Calculations on CuNaS (No. 63) with r²SCAN yield a formation energy of -0.74 eV per atom.
Calculations on Al<sub>4</sub>CO<sub>4</sub> (aluminium tetraoxycarbide) (No. 82) with r²SCAN yield a net magnetic moment of 0.00 μB per atom.
With r²SCAN, we obtain for In<sub>2</sub>SSe (No. 160) a formation energy of -0.69 eV per atom.
Calculations on Bi<sub>4</sub>O<sub>11</sub>P<sub>2</sub> (No. 1) with GGA-PBE yield a net magnetic moment of 0.00 μB per atom.
Experimentally, CoCl2 (R-3m) has an ordered moment of 3.1 μB (rhombohedral, for Co, neutron diffraction). With r2SCAN+U, we obtain for CdCl2-type CoCl2 (R-3m) (remark: the magnetic order is undecided) a largest atomic moment of 2.68 μB, a magnetisation of 0.00 T and a lead of parallel spins over the best other order of 0.0 meV per magnetic atom.
With r²SCAN, we obtain for ScVNi2Sb2 (I-42d) a formation energy of -0.58 eV per atom.
With GGA-PBE, we obtain for Ag<sub>2</sub>Li<sub>3</sub>NaS<sub>3</sub> (No. 40) a formation energy of -0.89 eV per atom.
With r²SCAN, we obtain for CGd<sub>5</sub>Ge<sub>3</sub> (No. 193) a net magnetic moment of 0.00 μB per atom.
Calculations on MoP<sub>3</sub>S<sub>2</sub> (No. 164) with r2SCAN+rVV10 yield a density of 3.58 g/cm³, an energy above competing phases of 28 meV/atom and a cohesive energy of 4.27 eV/atom.
Calculations on Cl<sub>6</sub>CrNbTl<sub>2</sub> (No. 12) with r²SCAN yield a volume of 26.2 Å³ per atom.
With r²SCAN, we obtain for Gd<sub>2</sub>InSn (No. 139) a largest atomic moment of 7.48 μB, a magnetisation of 0.00 T, a size of the spin polarisation at Fermi level of 0.0 % and a lead of parallel spins over the best other order of -30 meV per magnetic atom.
With r²SCAN, we obtain for Al<sub>2</sub>Au<sub>2</sub>La (No. 139) a net magnetic moment of 0.00 μB per atom.